Simulation summary

Formula; Case; Method; Remark; Quadrupole coupling C_Q of ⁶⁷Zn [MHz]
amorphous InGaZnO4 cooled from the melt at 3 K/ps; "Zn atom (bonded to 4 O; 3.79 Å from the defect) at an O vacancy holding one H (charge -1; as H on metal; the missing O was bonded to 1 In and 2 Ga; nearest metals Ga at 1.6 Å, In at 1.6 Å, Ga at 2.2 Å, In at 3.1 Å and Ga at 3.6 Å)"; LAK on r2SCAN geometries; "such values missed their lab check; a learned potential made the glass; metals trap two of the electrons, and in HSE06 such forms are almost never as stable as charge +1"; 24.5